r²SCAN gives Zr4AlGa in I422 a volume of 20.7 Å³/atom.

r²SCAN predicts that Ta2NbIn in P4/mmm (remark: doubtful) has a mean Fermi velocity of 3.751 10⁵ m/s, a Drude plasma energy (along c) of 3.093 eV and a resistivity times mean free path, ρλ (along c) of 25.13 10⁻¹⁶ Ω m².

GFN1-xTB (tight binding) gives anatase TiO2 in I41/amd (+3% shear strain between [100] and [001]) an energy relative to the unstrained cell of 1.161 meV/atom and a shear stress of 1.298 GPa.

PET-OMAD-S (machine-learned potential) gives TiCu3 in P4/mmm (remark: without LO-TO splitting) a highest zone-center phonon frequency of 251 cm-1.

BLYP gives BaZrAg in P4/nmm (remark: doubtful: it relaxed to a cell whose proportions differ from the given one's by over 8%) a volume of 33.1 Å³/atom.

HSE06 predicts that Pd4AuGaP in P4/mmm has a volume of 15.2 Å³/atom.

In the lab, CaO (lime, Fm-3m) at ambient pressure shows a bulk modulus of 114.7 GPa (298 K, adiabatic, from single-crystal constants). AFQMC predicts that CaO (calcium oxide) (pressure: 8 GPa) has a bulk modulus of 148 GPa.

r²SCAN gives Ti2CuAg3 in P-6m2 a volume of 16.0 Å³/atom.

LDA predicts that Ge4I3Br5 in Cm has a bulk modulus of 21 GPa.

r²SCAN gives Mg2Zn2S3Se in P3m1 (uniaxial strain ∥ [11-20]: -1%) a volume of 21.9 Å³/atom.

r²SCAN predicts that La3PS2 in Immm (fixed Y3PS2 cell) (remark: without LO-TO splitting) has a highest zone-center phonon frequency of 340 cm-1.

PBEsol gives Fr5CuO2Po in P4/mmm (uniaxial strain ∥ [110]: +1%) (remark: doubtful: the gap is so narrow that the bands may be crossed or inverted) a calculated band gap of 0.14 eV.